DFT results

crystal; symmetry; case; functional; remark; result
NbN; -; thin (11-20)-oriented layer, around 9 Å in thickness; PBEsol; -; "a-axis lattice constant 2.855 Å; length of lattice vector b 5.081 Å; average distance from each atom to its closest neighbor 2.142 Å; out-of-plane distance between the outermost atoms 7.159 Å"
trigonal Ni3MgCa2H9; P-3m1, #164; -; MACE-MPA-0 (machine-learned potential); -; "polycrystalline transverse sound velocity 3.657 km/s; Debye temperature from elastic constants 595.6 K"
rhombohedral SnTiMn2O6; R3, #146; Bi incorporated on the Ti sublattice, 1/4 substitution; HSE06; -; "computed largest gap near EF 1.868 eV; computed highest occupied to lowest unoccupied eigenvalue gap 0.318 eV; total spin moment ms of the cell 1 μ_B; maximum local spin moment 4.210 μ_B"
YSc3AlN5; Cm; Mg substituting for Sc (site 3 of 3), 1 in 9; r2SCAN; -; "a-axis lattice constant 10.55 Å; length of lattice vector b 3.186 Å; c-axis lattice parameter 7.813 Å; mean dopant–neighbour distance over the 6 closest atoms 2.299 Å; volumetric strain based on volume per atom -0.405 %"
ZrSSe; P3m1; -; PBE+D3(BJ); -; E_f -1.50 eV atom⁻¹
cubic ordered LiI0.75Cl0.25; Pm-3m, #221; -; rSCAN; doubtful; hole effective mass mh* harmonically averaged over directions 0.967 m_0
cubic ordered Sc0.25Al0.75N; P-43m, #215; -; PBE; -; "calculated density 3.252 g cm⁻³; average distance from each atom to its closest neighbor 1.946 Å; a-axis lattice constant 4.529 Å; average distance d_avg from Al to the 4 nearest atoms 1.930 Å; average distance d_avg from Sc to the 4 nearest atoms 2.063 Å"
YFe2Si2; I4/mmm; -; SevenNet-l3i5 (machine-learned potential); -; E_f -0.72 eV atom⁻¹